First-principles data

Compound; Case; Method; Remark; Result
the gas-phase dissociative ionization e⁻ + BS → B + S⁺ + 2 e⁻; -; CCSD(T)//ωB97X-D3(BJ); not checked against measurements; minimum energy thermochemically required for the reaction at 0 K 15.89 eV
clean W(110); "Cl atom (in Cl2Mo; bonded to Mo, and to W of the surface; one of 2 alike) of reacted MoOCl4 (split into Cl2Mo (on W), O (on W) and 2 × Cl (on W)), coverage = 0.88/nm2"; PBEsol ΔSCF on r²SCAN+rVV10 geometries; "not checked against measurements; other products may be lower"; Cl 2p3/2 XPS chemical shift referenced to Cl bonded to Mo in the free MoOCl4 molecule after addition of the adsorbate-free surface's work function -1.87 eV
As_Si in CoSi(100) (Co/Si-terminated, site depth 3.0 Å); -; r²SCAN+rVV10 on rescaled rev-vdW-DF2 geometries; "the same calculation in rev-vdW-DF2 missed its lab check on pure metals; the slab may have a lower magnetic state; the clean slab may be magnetic"; formation energy of substitutional As at the Si site relative to AsH3(g) − 3/2 H2(g) and Si(s) 0.81 eV
amorphous indium gallium zinc oxide with an atomic ratio of In:Ga:Zn = 2:3:1; In atom (bonded to 6 O at 2.09 to 2.31 Å), undefected host, quenched structure no. 1; r²SCAN with semicore states; "such values missed their lab check, which had only other elements; a learned potential made the glass"; ¹¹⁵In C_Q 241 MHz
vitreous Al2O3; reaction Al-O + CH3OH → Al-OCH3 + H-O of one molecule with one Al-O bond, attack at the Al of one AlO5 unit, on a typical 1.91 Å bond whose leaving O is shared by 4 Al at 91°, 92° and 156° to it; PBE0-D3(BJ) on r²SCAN+rVV10 geometries; "a learned potential made the glass; the attacked bond doesn't fully break"; "calculated transition-state band gap at Γ 6.16 eV; calculated Γ-point band gap of the product supercell 5.94 eV"
a free-standing (001) film of 8 cation layers cut from polar orthorhombic (Pca21) HfO2; polar axis c, with 1 × (F⁻ added on the positive face and O replaced by F on the negative face) per 26 Å² cell; r²SCAN+rVV10; not checked against measurements; "⟨d_M–O⟩ for μ_4-O at the positive polar surface 2.18 Å; average Bader charge of 4-fold coordinated O on the positive polar surface -1.35 e"
clean (010) face of orthorhombic NiSi (Pnma, shortest axis b); "surface Ni atom (bonded to 5 Si, and to In of the adsorbate; 0.1 Å below the adsorbate-free surface's top heavy atom) beside intact adsorbed InMe3, coverage = 0.89/nm2"; r²SCAN on r²SCAN+rVV10 geometries; "the thin slab distorts; the surface is metastable, as it has a lower form; partly dissociated, with a bond stretched by over 18%; at best metastable, as a reacted form is lower"; "ground-state q_Bader(Ni) -0.44 e; Bader charge on Ni in the core-hole state, including the charge of the hole -0.07 e"
monoclinic ZrO2; chromium incorporated on the zirconium sublattice (Cr_Zr), spin magnetic moments of 3 and 4 μB in charge states -1 and -2, respectively; HSE06; "one vibration describes it poorly; the host also self-traps holes; from an extrapolated curve; such barriers missed their lab check, and real ones can be far lower"; classical barrier for hole capture at charge state -2 (configuration-coordinate diagram) 2.38 eV